Relaxed structures from a DFT study of atomic H adsorbed on Si-terminated NbSi2(10-12) precovered with 6.5 Br per nm²

They can include metastable forms and reference structures, such as a clean host or a free molecule. Learned potentials proposed many of the starting structures, and made any amorphous part.

A slab (Br10HNb27Si60), relaxed in rev-vdW-DF2 with the first 45 atoms held:
98
Lattice="14.3393 0 0 -4.658 10.7008 0 0 0 22.5" pbc="T T F"
Si 10.837 1.617 6
Si 6.56 2.243 6.037
Si -0.275 5.184 6
Si 9.787 5.81 6.037
Si 2.952 8.751 6
Si -1.325 9.377 6.037
Si 13.782 0.504 6.487
Si 2.67 4.071 6.487
Si 5.897 7.638 6.487
Nb 8.364 0.541 6.881
Si 4.105 1.081 6.863
Nb 11.592 4.108 6.881
Si 7.332 4.648 6.863
Nb 0.479 7.674 6.881
Si 10.559 8.215 6.863
Nb 0.284 2.986 7.313
Nb 3.511 6.553 7.313
Nb 6.738 10.12 7.313
Nb 1.702 0.082 7.744
Nb 4.929 3.648 7.744
Nb 8.156 7.215 7.744
Si 9.119 3.031 7.763
Si -1.993 6.598 7.763
Si 1.234 10.165 7.763
Si 12.238 1.901 8.138
Si 1.126 5.468 8.138
Si 4.353 9.035 8.138
Si 6.803 2.023 8.588
Si 2.526 2.649 8.626
Si 10.03 5.59 8.588
Si 5.753 6.216 8.626
Si -1.082 9.157 8.588
Si 8.981 9.783 8.626
Si 9.748 0.911 9.076
Si -1.364 4.478 9.076
Si 1.863 8.045 9.076
Nb 4.331 0.947 9.47
Si 0.071 1.487 9.451
Nb 7.558 4.514 9.47
Si 3.298 5.054 9.451
Nb 10.785 8.081 9.47
Si 6.525 8.621 9.451
Nb 10.589 3.393 9.901
Nb -0.523 6.96 9.901
Nb 2.704 10.526 9.901
Nb 12.008 0.49 10.269
Si 5.081 3.423 10.321
Nb 0.899 4.08 10.339
Si 8.321 7 10.323
Nb 4.131 7.628 10.3
Si -2.801 10.585 10.35
Si 8.216 2.299 10.7
Si 11.377 5.875 10.683
Si 0.339 9.405 10.722
Si 1.768 6.674 11.094
Si 4.962 10.198 11.136
Si 12.85 3.064 11.196
Si 5.949 5.981 11.21
Si 9.174 9.569 11.238
Si 2.683 2.422 11.269
Si 5.772 1.278 11.707
Si 8.943 4.896 11.734
Si -2.142 8.454 11.773
Nb 0.245 1.383 12.038
Nb 3.555 4.973 12.021
Si -0.853 5.411 11.987
Nb 6.742 8.519 11.99
Si 2.612 8.986 12.108
Si 10.434 1.822 12.158
Nb 3.392 0.181 12.439
Nb 6.582 3.772 12.404
Nb 9.799 7.362 12.435
Nb 8.01 0.785 12.84
Nb 11.164 4.376 12.821
Si 12.217 0.19 12.869
Si 4.458 7.53 12.897
Nb 0.169 7.848 12.871
Si 1.211 4.984 12.96
Si 4.287 2.737 13.097
Si 7.433 6.325 13.122
Si -3.642 9.913 13.147
Si 8.86 3.113 13.491
Si -2.239 6.654 13.511
Si 1.053 10.187 13.487
H 3.602 4.127 13.739
Si 12.493 2.368 13.815
Si 5.248 9.902 13.752
Si 2.422 6.865 13.945
Br 0.715 3.007 14.328
Br 6.407 5.104 14.885
Br 9.765 8.667 14.938
Br 3.607 1.463 14.989
Br 6.932 0.289 15.346
Br 9.901 4.181 15.3
Br -1.001 7.443 15.341
Br 5.616 9.241 15.92
Br 12.387 1.639 16.01
Br 2.736 6.345 16.135

A slab (Br10HNb27Si60), relaxed in rev-vdW-DF2 with the first 45 atoms held:
98
Lattice="14.3393 0 0 -4.658 10.7008 0 0 0 22.5" pbc="T T F"
Si 10.837 1.617 6
Si 6.56 2.243 6.037
Si -0.275 5.184 6
Si 9.787 5.81 6.037
Si 2.952 8.751 6
Si -1.325 9.377 6.037
Si 13.782 0.504 6.487
Si 2.67 4.071 6.487
Si 5.897 7.638 6.487
Nb 8.364 0.541 6.881
Si 4.105 1.081 6.863
Nb 11.592 4.108 6.881
Si 7.332 4.648 6.863
Nb 0.479 7.674 6.881
Si 10.559 8.215 6.863
Nb 0.284 2.986 7.313
Nb 3.511 6.553 7.313
Nb 6.738 10.12 7.313
Nb 1.702 0.082 7.744
Nb 4.929 3.648 7.744
Nb 8.156 7.215 7.744
Si 9.119 3.031 7.763
Si -1.993 6.598 7.763
Si 1.234 10.165 7.763
Si 12.238 1.901 8.138
Si 1.126 5.468 8.138
Si 4.353 9.035 8.138
Si 6.803 2.023 8.588
Si 2.526 2.649 8.626
Si 10.03 5.59 8.588
Si 5.753 6.216 8.626
Si -1.082 9.157 8.588
Si 8.981 9.783 8.626
Si 9.748 0.911 9.076
Si -1.364 4.478 9.076
Si 1.863 8.045 9.076
Nb 4.331 0.947 9.47
Si 0.071 1.487 9.451
Nb 7.558 4.514 9.47
Si 3.298 5.054 9.451
Nb 10.785 8.081 9.47
Si 6.525 8.621 9.451
Nb 10.589 3.393 9.901
Nb -0.523 6.96 9.901
Nb 2.704 10.526 9.901
Nb 12.011 0.497 10.277
Si 5.076 3.42 10.324
Nb 0.897 4.073 10.341
Si 8.319 7.001 10.319
Nb 4.128 7.629 10.29
Si -2.801 10.585 10.347
Si 8.207 2.302 10.708
Si 11.388 5.863 10.684
Si 0.338 9.413 10.721
Si 1.755 6.678 11.117
Si 4.964 10.203 11.133
Si 12.845 3.082 11.207
Si 5.957 5.981 11.2
Si 9.177 9.561 11.224
Si 2.673 2.415 11.264
Si 8.915 4.9 11.744
Si 5.743 1.312 11.751
Si -2.139 8.463 11.751
Nb 3.568 4.992 11.963
Si -0.809 5.426 11.987
Nb 6.728 8.507 11.981
Nb 0.223 1.383 12.053
Si 2.604 8.989 12.103
Si 10.439 1.822 12.174
Nb 3.389 0.182 12.442
Nb 6.567 3.785 12.42
Nb 9.796 7.353 12.431
Nb 8.014 0.789 12.847
Si 12.216 0.118 12.852
Nb 11.187 4.403 12.865
Si 4.435 7.499 12.883
Nb 0.162 7.857 12.868
Si 1.265 4.855 12.965
Si 4.231 2.765 13.095
Si 7.422 6.343 13.138
Si -3.641 9.909 13.145
Si 8.832 3.126 13.496
Si -2.23 6.701 13.498
Si 1.058 10.19 13.49
Si 12.486 2.301 13.721
Si 5.207 9.854 13.746
Si 2.398 6.789 13.934
H 12.47 3.948 14.157
Br 0.715 2.953 14.373
Br 6.38 5.144 14.899
Br 9.771 8.659 14.941
Br 3.59 1.437 14.971
Br 9.83 4.253 15.295
Br 6.928 0.287 15.354
Br -1.008 7.454 15.353
Br 12.279 1.651 15.919
Br 5.578 9.202 15.916
Br 2.723 6.283 16.13

A slab (Br10HNb27Si60), relaxed in rev-vdW-DF2 with the first 45 atoms held:
98
Lattice="14.3393 0 0 -4.658 10.7008 0 0 0 22.5" pbc="T T F"
Si 10.837 1.617 6
Si 6.56 2.243 6.037
Si -0.275 5.184 6
Si 9.787 5.81 6.037
Si 2.952 8.751 6
Si -1.325 9.377 6.037
Si 13.782 0.504 6.487
Si 2.67 4.071 6.487
Si 5.897 7.638 6.487
Nb 8.364 0.541 6.881
Si 4.105 1.081 6.863
Nb 11.592 4.108 6.881
Si 7.332 4.648 6.863
Nb 0.479 7.674 6.881
Si 10.559 8.215 6.863
Nb 0.284 2.986 7.313
Nb 3.511 6.553 7.313
Nb 6.738 10.12 7.313
Nb 1.702 0.082 7.744
Nb 4.929 3.648 7.744
Nb 8.156 7.215 7.744
Si 9.119 3.031 7.763
Si -1.993 6.598 7.763
Si 1.234 10.165 7.763
Si 12.238 1.901 8.138
Si 1.126 5.468 8.138
Si 4.353 9.035 8.138
Si 6.803 2.023 8.588
Si 2.526 2.649 8.626
Si 10.03 5.59 8.588
Si 5.753 6.216 8.626
Si -1.082 9.157 8.588
Si 8.981 9.783 8.626
Si 9.748 0.911 9.076
Si -1.364 4.478 9.076
Si 1.863 8.045 9.076
Nb 4.331 0.947 9.47
Si 0.071 1.487 9.451
Nb 7.558 4.514 9.47
Si 3.298 5.054 9.451
Nb 10.785 8.081 9.47
Si 6.525 8.621 9.451
Nb 10.589 3.393 9.901
Nb -0.523 6.96 9.901
Nb 2.704 10.526 9.901
Nb 12.008 0.498 10.278
Si 5.077 3.422 10.323
Nb 0.895 4.071 10.336
Si 8.325 7.007 10.325
Nb 4.127 7.628 10.292
Si -2.807 10.586 10.349
Si 8.206 2.302 10.706
Si 11.379 5.856 10.689
Si 0.337 9.41 10.724
Si 1.755 6.678 11.117
Si 4.961 10.199 11.133
Si 12.847 3.075 11.212
Si 5.96 5.985 11.203
Si 9.17 9.568 11.237
Si 2.672 2.417 11.265
Si 5.739 1.313 11.749
Si -2.139 8.477 11.74
Si 8.93 4.905 11.752
Nb 0.232 1.38 12.037
Nb 3.568 4.994 11.963
Si -0.806 5.428 11.954
Nb 6.733 8.515 11.987
Si 10.418 1.823 12.148
Si 2.602 8.985 12.103
Nb 3.388 0.185 12.444
Nb 6.568 3.786 12.417
Nb 9.807 7.362 12.44
Nb 8.006 0.783 12.84
Si 12.202 0.164 12.87
Nb 11.183 4.398 12.917
Si 4.436 7.497 12.886
Nb 0.146 7.839 12.871
Si 1.26 4.873 12.955
Si 4.229 2.77 13.095
Si 7.435 6.344 13.138
Si -3.641 9.913 13.147
Si 8.829 3.111 13.484
Si -2.237 6.691 13.527
Si 1.05 10.185 13.485
Si 5.217 9.866 13.748
Si 12.457 2.314 13.806
Si 2.401 6.794 13.941
H -2.016 5.056 14.236
Br 0.656 2.971 14.361
Br 6.396 5.14 14.898
Br 9.764 8.683 14.946
Br 3.561 1.455 14.966
Br 6.912 0.294 15.347
Br 9.816 4.16 15.325
Br -1.016 7.494 15.364
Br 5.583 9.227 15.922
Br 12.334 1.656 16.015
Br 2.727 6.298 16.138

A slab (Br10HNb27Si60), relaxed in rev-vdW-DF2 with the first 45 atoms held:
98
Lattice="14.3393 0 0 -4.658 10.7008 0 0 0 22.5" pbc="T T F"
Si 10.837 1.617 6
Si 6.56 2.243 6.037
Si -0.275 5.184 6
Si 9.787 5.81 6.037
Si 2.952 8.751 6
Si -1.325 9.377 6.037
Si 13.782 0.504 6.487
Si 2.67 4.071 6.487
Si 5.897 7.638 6.487
Nb 8.364 0.541 6.881
Si 4.105 1.081 6.863
Nb 11.592 4.108 6.881
Si 7.332 4.648 6.863
Nb 0.479 7.674 6.881
Si 10.559 8.215 6.863
Nb 0.284 2.986 7.313
Nb 3.511 6.553 7.313
Nb 6.738 10.12 7.313
Nb 1.702 0.082 7.744
Nb 4.929 3.648 7.744
Nb 8.156 7.215 7.744
Si 9.119 3.031 7.763
Si -1.993 6.598 7.763
Si 1.234 10.165 7.763
Si 12.238 1.901 8.138
Si 1.126 5.468 8.138
Si 4.353 9.035 8.138
Si 6.803 2.023 8.588
Si 2.526 2.649 8.626
Si 10.03 5.59 8.588
Si 5.753 6.216 8.626
Si -1.082 9.157 8.588
Si 8.981 9.783 8.626
Si 9.748 0.911 9.076
Si -1.364 4.478 9.076
Si 1.863 8.045 9.076
Nb 4.331 0.947 9.47
Si 0.071 1.487 9.451
Nb 7.558 4.514 9.47
Si 3.298 5.054 9.451
Nb 10.785 8.081 9.47
Si 6.525 8.621 9.451
Nb 10.589 3.393 9.901
Nb -0.523 6.96 9.901
Nb 2.704 10.526 9.901
Nb 12.003 0.497 10.278
Si 5.087 3.427 10.329
Nb 0.899 4.082 10.341
Si 8.321 7 10.321
Nb 4.129 7.633 10.294
Si -2.802 10.584 10.352
Si 8.207 2.304 10.717
Si 11.392 5.877 10.684
Si 0.338 9.412 10.725
Si 1.758 6.686 11.119
Si 4.956 10.198 11.12
Si 12.852 3.073 11.198
Si 5.961 5.99 11.203
Si 9.168 9.566 11.238
Si 2.666 2.418 11.26
Si 5.726 1.283 11.681
Si 8.939 4.898 11.733
Si -2.142 8.459 11.77
Nb 0.235 1.376 12.038
Nb 3.573 4.997 11.96
Si -0.815 5.412 12.012
Nb 6.732 8.523 11.986
Si 10.434 1.83 12.148
Si 2.611 8.993 12.118
Nb 3.397 0.193 12.446
Nb 9.799 7.359 12.434
Nb 6.58 3.744 12.473
Nb 11.176 4.393 12.821
Si 12.208 0.213 12.875
Nb 7.968 0.831 12.909
Si 4.445 7.502 12.886
Nb 0.17 7.864 12.87
Si 1.274 4.904 12.976
Si 4.222 2.771 13.084
Si 7.427 6.341 13.13
Si -3.64 9.912 13.142
H 6.595 2.147 13.519
Si 8.919 3.146 13.51
Si -2.221 6.666 13.504
Si 1.054 10.178 13.508
Si 5.261 9.912 13.718
Si 12.483 2.39 13.841
Si 2.406 6.818 13.952
Br 0.683 2.956 14.356
Br 6.43 5.149 14.923
Br 9.778 8.664 14.938
Br 3.609 1.456 14.982
Br 9.928 4.252 15.312
Br -0.997 7.449 15.345
Br 6.956 0.147 15.422
Br 5.585 9.266 15.892
Br 12.339 1.644 16.027
Br 2.743 6.335 16.148

A slab (Br10HNb27Si60), relaxed in rev-vdW-DF2 with the first 45 atoms held:
98
Lattice="14.3393 0 0 -4.658 10.7008 0 0 0 22.5" pbc="T T F"
Si 10.837 1.617 6
Si 6.56 2.243 6.037
Si -0.275 5.184 6
Si 9.787 5.81 6.037
Si 2.952 8.751 6
Si -1.325 9.377 6.037
Si 13.782 0.504 6.487
Si 2.67 4.071 6.487
Si 5.897 7.638 6.487
Nb 8.364 0.541 6.881
Si 4.105 1.081 6.863
Nb 11.592 4.108 6.881
Si 7.332 4.648 6.863
Nb 0.479 7.674 6.881
Si 10.559 8.215 6.863
Nb 0.284 2.986 7.313
Nb 3.511 6.553 7.313
Nb 6.738 10.12 7.313
Nb 1.702 0.082 7.744
Nb 4.929 3.648 7.744
Nb 8.156 7.215 7.744
Si 9.119 3.031 7.763
Si -1.993 6.598 7.763
Si 1.234 10.165 7.763
Si 12.238 1.901 8.138
Si 1.126 5.468 8.138
Si 4.353 9.035 8.138
Si 6.803 2.023 8.588
Si 2.526 2.649 8.626
Si 10.03 5.59 8.588
Si 5.753 6.216 8.626
Si -1.082 9.157 8.588
Si 8.981 9.783 8.626
Si 9.748 0.911 9.076
Si -1.364 4.478 9.076
Si 1.863 8.045 9.076
Nb 4.331 0.947 9.47
Si 0.071 1.487 9.451
Nb 7.558 4.514 9.47
Si 3.298 5.054 9.451
Nb 10.785 8.081 9.47
Si 6.525 8.621 9.451
Nb 10.589 3.393 9.901
Nb -0.523 6.96 9.901
Nb 2.704 10.526 9.901
Nb 12.01 0.506 10.34
Si 5.097 3.44 10.323
Nb 0.902 4.059 10.28
Si 8.308 7.014 10.35
Nb 4.122 7.628 10.284
Si -2.806 10.559 10.327
Si 8.173 2.303 10.681
Si 11.447 5.847 10.716
Si 0.326 9.429 10.7
Si 12.867 3.113 11.121
Si 1.742 6.624 11.123
Si 2.739 2.43 11.237
Si 5.945 6.005 11.243
Si 4.96 10.191 11.202
Si 9.129 9.554 11.265
Si 5.738 1.298 11.705
Si -2.146 8.452 11.749
Si 8.983 4.89 11.759
Nb 0.343 1.425 11.967
Si 10.3 1.835 12.012
Nb 3.499 4.936 12.049
Nb 6.697 8.511 12.035
Si -0.634 5.432 12.094
Si 2.539 8.961 12.158
Nb 3.347 0.214 12.424
Nb 6.599 3.781 12.408
Nb 9.843 7.321 12.438
Nb 7.942 0.809 12.825
Nb 0.119 7.919 12.836
Si 1.163 3.958 12.868
Nb 11.278 4.302 12.864
Si 4.311 7.351 12.879
Si 12.383 1.31 12.976
Si 4.284 2.756 13.13
Si 7.472 6.326 13.137
Si -3.654 9.902 13.097
Si 8.9 3.087 13.502
Si -2.178 6.626 13.491
Si 0.965 10.25 13.497
H 3.793 4.258 13.775
Si 2.01 6.35 13.764
Si -0.844 3.242 13.943
Si 4.578 9.491 13.855
Br 7.137 10.092 14.36
Br 3.227 1.623 14.912
Br 6.545 5.063 14.924
Br 10.022 8.58 14.966
Br 6.676 0.624 15.298
Br 10.114 3.889 15.341
Br -0.969 7.438 15.345
Br 2.3 5.723 15.951
Br -0.479 2.725 16.128
Br 4.488 8.789 16.059
